| Compound | Functional | Remark | Result |
|---|---|---|---|
| a-Zr0.5Ti0.3Pb0.2O1.8 | r²SCAN+rVV10 | a learned potential made the glass; this method failed its lab check; its conductivities tend to be low | Allen-Feldman thermal conductivity at 600 K 0.961 W/(m·K) |
| a-Ti0.56Zr0.35Al0.09O1.96 | r²SCAN+rVV10 | a learned potential made the glass; this method failed its lab check; its conductivities tend to be low | Allen-Feldman thermal conductivity at 100 K 0.501 W/(m·K); Allen-Feldman thermal conductivity at 150 K 0.736 W/(m·K); Allen-Feldman thermal conductivity at 200 K 0.908 W/(m·K); Allen-Feldman thermal conductivity at 250 K 1.03 W/(m·K); Allen-Feldman thermal conductivity at 400 K 1.23 W/(m·K); Allen-Feldman thermal conductivity at 500 K 1.30 W/(m·K) |
| a-Ge0.4S0.32Se0.28 | r²SCAN+rVV10 | a learned potential made the glass; this method failed its lab check; its conductivities tend to be low | Allen-Feldman thermal conductivity at 100 K 0.170 W/(m·K); Allen-Feldman thermal conductivity at 150 K 0.186 W/(m·K); Allen-Feldman thermal conductivity at 200 K 0.194 W/(m·K); Allen-Feldman thermal conductivity at 250 K 0.198 W/(m·K); Allen-Feldman thermal conductivity at 400 K 0.203 W/(m·K); Allen-Feldman thermal conductivity at 500 K 0.204 W/(m·K) |
| amorphous Hf75Ta20La5 oxide | r²SCAN+rVV10 | a learned potential made the glass; this method failed its lab check; its conductivities tend to be low | Allen-Feldman thermal conductivity at 600 K 0.959 W/(m·K) |